Calculations on the gas-phase protolysis Rh(acac)(cod) + HCOOH → Rh(HCOO)(cod) + Hacac (Hacac: acetylacetone (enol), acac: acetylacetonate, cod: 1,5-cyclooctadiene) with r²SCAN-D4//ωB97X-D3(BJ) (remark: the same calculation in ωB97M-V missed its lab check on activation energies; the saddle lies below the separated products) yield an enthalpy of activation at 298 K (singlet pathway, from separated reactants) of -23.1 kJ mol⁻¹. With HSE06-D3//r²SCAN+rVV10, we obtain for SiF2 adsorbed on α-cristobalite SiO2(101) with 4.9 single silanols per nm² (coverage 0.61 per nm², reacted: SiOHF2 (with OH from the surface, on Si)) (remark: the same calculation in r2SCAN+rVV10 missed its lab check; other products may be lower) a reactive chemisorption energy, gas-phase reference (negative = exothermic) of -1.85 eV. Calculations on the gas-phase dissociative electron attachment e⁻ + Hmmp → CH3OCH2C(CH3)2 + OH⁻ (parent molecule: 1-methoxy-2-methyl-2-propanol) with ωB97M-V//ωB97X-D3(BJ) (remark: not checked against measurements) yield a thermochemical threshold at 0 K of 2.42 eV. With RPBE//rev-vdW-DF2, we obtain for the reaction CCCCHO* + O* → CCCCO* + OH* on Ru(10-11) an activation energy E_a (reference: reactants adsorbed separately) of 1.89 eV.